Relaxed structures from a DFT study of these cases:
- rutile TiO2 with 1 Er for Ti and 1 F for O in 16 formula units; lowest arrangement found, stress-free
- anatase TiO2 with 1 Er for Ti and 1 F for O in 16 formula units; lowest arrangement found, stress-free
- α-PbO2-type TiO2 with 1 Er for Ti and 1 F for O in 16 formula units; lowest arrangement found, stress-free

They can include metastable forms, forms that only their symmetry keeps from distorting, and reference structures, such as a clean host or a free molecule. Many lattices were held, and may come from another functional. Learned potentials proposed many of the starting structures, and made any amorphous part.

A crystal, started in the columbite structure (1 Er, 1 F, 31 O and 15 Ti atoms), loosely relaxed in LDA with the lattice free:
48
Lattice="4.5564 5.4583 0.0273 4.5411 -5.4458 0.0388 -0.0713 0.0104 -9.7649" pbc="T T T"
O 3.456 -0.611 -9.355
O 3.207 2.084 -9.365
O 3.221 -3.376 -9.323
O 7.972 -0.66 -9.304
Ti 6.606 -1.743 -8.683
Ti 4.499 -4.492 -8.513
Ti 2.247 -1.763 -8.529
Ti 4.463 1.018 -8.484
O 1.07 -0.554 -7.866
O 5.681 -3.339 -7.679
O 5.514 -0.61 -7.708
O 5.66 2.182 -7.577
F 3.127 3.264 -7.103
O 3.269 -2.046 -6.896
O 3.46 0.667 -6.895
O 7.999 0.685 -6.915
Ti 4.519 -0.944 -6.065
Ti 2.135 1.722 -6.064
Ti 6.842 1.799 -6.022
Er 4.537 4.375 -6.049
O 5.798 -2.065 -5.276
O 5.584 0.628 -5.257
O 1.059 0.63 -5.185
O 5.955 3.239 -5.064
O 3.363 2.168 -4.591
O 3.528 -0.613 -4.455
O 3.392 -3.386 -4.437
O 7.962 -0.562 -4.242
Ti 4.589 1.016 -3.685
Ti 2.328 -1.771 -3.589
Ti 6.797 -1.775 -3.585
Ti 4.492 -4.516 -3.529
O 5.806 -3.386 -2.794
O 1.041 -0.679 -2.794
O 5.559 -0.625 -2.81
O 5.808 2.049 -2.754
O 3.519 0.642 -2.067
O 3.336 -2.108 -1.973
O 3.312 3.352 -2.025
O 8.07 0.643 -1.905
Ti 4.485 -0.875 -1.235
Ti 2.262 1.737 -1.242
Ti 4.556 4.46 -1.177
Ti 6.814 1.772 -1.118
O 5.737 -2.094 -0.428
O 1.025 0.639 -0.434
O 5.581 0.645 -0.322
O 5.799 3.359 -0.342
